DFT results

BEEF-vdW predicts that La at the Ca position (LaCa) in cubic Sr2Ca6Ir [No. 225] (1 in 24) (remark: doubtful: it includes the strain energy of another functional's geometry) has a substitution energy of -0.1 eV.
TM gives P substituting for In in AgInSe2 [R-3m] (1 in 7) (remark: doubtful: it includes the strain energy of another functional's geometry) a substitution energy of 1.6 eV.
AM05 gives Cd at the Bi position (CdBi) (site 1 of 2) in rhombohedral CaBi2RuO6 [No. 146] (1 in 6) (remark: doubtful: it includes the strain energy of another functional's geometry) a substitution energy of 0.2 eV.
DFT (PBEsol) gives Lu at the Pd position (LuPd) (site 1 of 2) in D022 TaPd3 [No. 139] (1 in 27) a substitution energy of 1.2 eV.
PET-OMat-S (machine-learned potential) gives Cd substituting for Ir in L10 VIr [P4/mmm] (1 in 16) a substitution energy of 1.8 eV.
r2SCAN+rVV10 predicts that Cr substituting for Si in high-pressure clinoenstatite (MgSiO3) [C2/c] (1 in 8) (remark: doubtful: it includes the strain energy of another functional's geometry) has a substitution energy of 3.4 eV.
r2SCAN+rVV10 predicts that Cu at the As position (CuAs) in cubic silver arsenate [No. 218] (1 in 4) has a substitution energy of 5.4 eV.
r2SCAN meta-GGA predicts that B at the Ge position (BGe) in monoclinic GeCu2O4 [No. 15] (1 in 4) has a substitution energy of 0.5 eV.
DFT (PBEsol) gives W at the Nb position (WNb) (site 2 of 2) in orthorhombic TaNb2N3 [No. 44] (1 in 8) a substitution energy of 1.6 eV.
r2SCAN+SOC predicts that Ba substituting for Ca in CaTiNbIr2 [I-4m2] (1 in 5) (remark: doubtful: it includes the strain energy of another functional's geometry) has a substitution energy of 1.0 eV.
SevenNet-0 (machine-learned potential) gives Zr at the Y position (ZrY) in monoclinic Mg5La2Y [No. 12] (1 in 4) a substitution energy of 0.8 eV.
PET-MAD-S 1.6 (machine-learned potential) gives Cd substituting for Au in CuAuO2 [I4122] (1 in 8) a substitution energy of -2.3 eV.
DFT (PBEsol) gives Sn at the Ga position (SnGa) in trigonal GaAl2P3 [No. 157] (1 in 6) a substitution energy of 1.6 eV.
HSE06 hybrid DFT predicts that P at the S position (PS) in rhombohedral CsAcS2 [No. 166] (1 in 14) has a substitution energy of 3.4 eV.
r2SCAN+D3(BJ)-ATM predicts that As at the S position (AsS) (3-fold site) in monoclinic LaCuS2 [No. 14] (1 in 16) (remark: doubtful: it includes the strain energy of another functional's geometry) has a substitution energy of 2.2 eV.
r2SCAN meta-GGA gives Ta at the Nb position (TaNb) in tetragonal Cs2RbNbOF5 [No. 107] (1 in 4) (remark: doubtful: a missing or small moment may come from starting with too little spin, or none) a substitution energy of 0.0 eV.
HSE06 hybrid DFT gives Pd at the Ni position (Pd_Ni) in tetragonal VNi2Al [No. 123] (1 in 16) a substitution energy of -0.3 eV.
r2SCAN meta-GGA gives Pb substituting for V (7-fold site) in V5Se4 [I4/m] (1 in 15) a substitution energy of 2.9 eV.
r2SCAN meta-GGA predicts that Zr at the Ta position (ZrTa) in orthorhombic TaNbSi [No. 69] (1 in 12) has a substitution energy of -0.1 eV.
DFT (PBEsol) predicts that N at the P position (NP) (next to 3 Al and 1 In) in monoclinic InAl2P2Sb [No. 8] (1 in 12) has a substitution energy of 0.3 eV.
HSE06 hybrid DFT predicts that H substituting for O (site 3 of 3) in Sc3NO3 [P21/m] (1 in 12) (remark: doubtful: it includes the strain energy of another functional's geometry) has a substitution energy of 5.7 eV.
MACE-MPA-0 (machine-learned potential) gives Hf substituting for Sr (next to 8 Ag and 4 Zn) in Sr2Ag3Zn [Fmmm] (1 in 12) a substitution energy of 1.9 eV.
DFT (PBEsol) gives W at the Am position (WAm) in hexagonal RbAmCO5 [No. 194] (1 in 6) (remark: doubtful) a substitution energy of 4.4 eV.
r2SCAN meta-GGA gives S at the F position (SF) (site 1 of 3) in monoclinic BaBOF3 [No. 14] (1 in 24) (remark: doubtful: the cell isn't fully relaxed) a substitution energy of 6.1 eV.
r2SCAN+SOC predicts that Cd at the Al position (CdAl) (next to 6 Al and 8 Ni) in tetragonal PtNi2CuAl4 [No. 99] (1 in 16) has a substitution energy of 1.6 eV.
DFT (PBEsol) gives Pb at the In position (PbIn) in monoclinic Ti3InN [No. 12] (1 in 6) a substitution energy of 0.3 eV.
HSE06 hybrid DFT gives Ga substituting for Sn in La6SnBi [P4/mmm] (1 in 4) a substitution energy of 1.0 eV.
r2SCAN meta-GGA gives Mo at the Nb position (MoNb) in trigonal Ta2NbCN2 [No. 156] (1 in 4) a substitution energy of 0.4 eV.
PET-OMAD-S (machine-learned potential) gives Cd at the Ga position (CdGa) (site 2 of 3) in tetragonal Zr2RuGa8 [No. 123] (1 in 32) a substitution energy of 0.3 eV.
DFT-LDA gives Fe at the Pd position (FePd) in a sheet of PdGeS3 (1 in 4) (remark: doubtful: it includes the strain energy of another functional's geometry) a substitution energy of -0.9 eV.
WC predicts that Bi at the Mo position (BiMo) in tetragonal HfMoO4 [No. 141] (1 in 4) (remark: doubtful: it includes the strain energy of another functional's geometry) has a substitution energy of 2.1 eV.
MS-B86bl predicts that Rb at the Ba position (RbBa) in tetragonal Ba2PdO2F2 [No. 139] (1 in 10) (remark: doubtful: it includes the strain energy of another functional's geometry) has a substitution energy of 3.8 eV.